{"compound": "trigonal Cu1 Se2 Y1", "space_group": "P3m1", "method": "DFT-HSE06", "total magnetic moment per atom [μB/atom]": 0.00}
{"compound": "hexagonal Au1 Cs3 K2 Sb2", "space_group": "P63/mmc", "method": "r2SCAN+rVV10", "total magnetic moment per atom [μB/atom]": 0.00}
{"compound": "Ba2Ag3Ge5", "space_group": "P-4m2", "method": "DFT-r2SCAN", "total magnetic moment per atom [μB/atom]": 0.00}
{"compound": "NiHg3In", "space_group": "R-3m", "method": "DFT-r2SCAN", "total magnetic moment per atom [μB/atom]": 0.00}